Simulation summary

Crystal & Space group & Method & ΔHf [eV/atom] \\
\hline
Rb3LuCl6 & R-3, #148 & DFT (LDA) & -2.30 \\